Calculated properties

1. amorphous indium gallium zinc oxide with an atomic ratio of In:Ga:Zn = 1:1:2, In atom (neighbours O at 2.08, 2.09, 2.11, 2.24 and 2.28 Å; nearest metal Zn at 3.07 Å; 4.08 Å from the defect) at interstitial H (charge 0; as H on metal; nearest metals Zn at 1.6 Å, Zn at 2.1 Å, Zn at 2.8 Å, Zn at 3.2 Å and In at 3.3 Å): r2SCAN (remark: a learned potential made the glass; the structure isn't a minimum in HSE06; this method's Ga and In couplings were 30 to 70% too small in two measured radicals; the isotropic part lacks core polarization; this form is never the stable one in HSE06) isotropic ¹¹⁵In hyperfine coupling -25.4 MHz, principal ¹¹⁵In hyperfine value (smallest in size) -23.1 MHz, principal ¹¹⁵In hyperfine value (middle in size) -26.1 MHz, principal ¹¹⁵In hyperfine value (largest in size) -26.8 MHz
2. reaction of HF with Si(OSiH3)2(OH)–OSiH3 (model compound for SiO2) that cleaves the Si–O linkage in aqueous solution, with 3 extra explicit water molecules and 1 M etchant, via an associative route: ωB97M-V/SMD//B3LYP-D4 (remark: this method missed its lab check) Gibbs energy barrier at 25 °C (largest rise from the reactants or any minimum reached first) 58.8 kJ/mol, log10 of the Eyring rate per bond in s⁻¹ (25 °C, 1 mol/L of etchant) 2.5, log10 of the second-order Eyring rate constant per bond in L mol⁻¹ s⁻¹ (25 °C, dilute limit) 2.5